Calculated properties

crystal & symmetry & system & functional & remark & result \\
\hline
Pd4Se3S5 & R3 & +1.6% (0001) biaxial strain & PW91 & - & density of states N(E) averaged over approximately E_F ± 0.4 eV 0.581 states/eV per atom \\
NiPd5Te6 & P-3m1 & in the unit cell of Cr5NiTe6 & DFT (PBE) & - & density of states N(E) averaged over approximately E_F ± 0.4 eV 0.596 states/eV per atom \\
Nb3HfSi2C6 & P3m1 & - & DFT (LDA) & - & density of states N(E) averaged over approximately E_F ± 0.4 eV 0.296 states/eV per atom \\
WRu3O8 & R-3 & under biaxial strain of +2.4% in the (0001) plane, other dimensions fixed & DFT (PBEsol) & - & density of states N(E) averaged over approximately E_F ± 0.4 eV 0.677 states/eV per atom; average in-plane stress (σ_xx + σ_yy)/2 (tensile > 0) 15.06 GPa \\
Pb3C2Ge & Cm & - & PBE+D3 & - & density of states N(E) averaged over approximately E_F ± 0.4 eV 0.164 states/eV per atom \\
Ti2CN & Pmmm & P4/mmm ordering & DFT (PBEsol) & - & density of states N(E) averaged over approximately E_F ± 0.4 eV 0.304 states/eV per atom; relative energy vs. Pmmm ordering -14.87 meV per atom \\
MgCo6Ge3Si3 & P-6m2 & at 3 GPa & DFT (PBE) & - & density of states N(E) averaged over approximately E_F ± 0.4 eV 0.520 states/eV per atom \\
W2Nb2SSe7 & Pm & +2% (001) biaxial strain & PBE+D3(BJ) & - & density of states N(E) averaged over approximately E_F ± 0.4 eV 0.446 states/eV per atom; energy relative to the unstrained structure 9.663 meV per atom; average in-plane stress (σ_xx + σ_yy)/2 (tensile > 0) 3.855 GPa \\
Ni3IrSi4 & Cc & - & DFT (PBEsol) & - & density of states N(E) averaged over approximately E_F ± 0.4 eV 0.264 states/eV per atom \\
VTaS5 & Cmcm & at p = 6 GPa & DFT (PBEsol) & - & density of states N(E) averaged over approximately E_F ± 0.4 eV 0.509 states/eV per atom \\
AgIrRu2 & Pmm2 & +1% (001) biaxial strain & DFT (PBEsol) & - & density of states N(E) averaged over approximately E_F ± 0.4 eV 1.148 states/eV per atom; energy relative to the unstrained structure 3.901 meV per atom; average in-plane stress (σ_xx + σ_yy)/2 (tensile > 0) 4.213 GPa \\
Ga4CoTh & Cmcm & uniaxially strained by -1.5% along [001] & DFT (r2SCAN) & doubtful: the k-mesh, or the interpolation on it, may be too coarse & density of states N(E) averaged over approximately E_F ± 0.4 eV 0.383 states/eV per atom \\